DFT results

HSE run on HgZn2Cd2STe4 in P1, No. 1, P1 order with 56% unlike pairs finished: volume = 30.4 Å3/atom
HSE run on Mg2Cd3S3Se2 in Imm2, -1% uniaxial strain along [001] finished: volume = 25.6 Å3/atom